ordered Si0.5Ge0.375Sn0.125 (space group Cm, No. 8), under biaxial strain of -3% in the (001) plane, other dimensions fixed
functional: PET-OMAD-S (machine-learned potential)
energy difference ΔE with respect to the unstrained lattice: 19.96 meV per atom
mean in-plane normal stress in the tension-positive convention: -4.798 GPa

BeCdGeS3O (space group P1, No. 1), under biaxial strain of +2% in the (010) plane
functional: r²SCAN
energy difference ΔE with respect to the unstrained lattice: 5.080 meV per atom
mean in-plane normal stress in the tension-positive convention: 2.134 GPa

tetragonal PbTiO3, -3.6% axial strain along [100] at fixed cross-section
functional: r²SCAN
energy difference ΔE with respect to the unstrained lattice: 14.41 meV per atom
axial stress under uniaxial loading (tensile positive): -9.725 GPa

wurtzite ZnS (space group P63mc, No. 186), under biaxial strain of +2% in the (10-10) plane
functional: GGA-PBEsol
energy difference ΔE with respect to the unstrained lattice: 6.200 meV per atom
mean in-plane normal stress in the tension-positive convention: 2.710 GPa